First-principles data

crystal	symmetry	method	remark	mixing enthalpy with respect to Imma MgZnSiO$_4$ and Imma CdZnSiO$_4$ [meV atom⁻¹]
MgCdZn$_2$Si$_2$O$_8$	C2/m, no. 12	PBE+D3(BJ)	doubtful: it includes the strain energy of another functional's geometry	18.16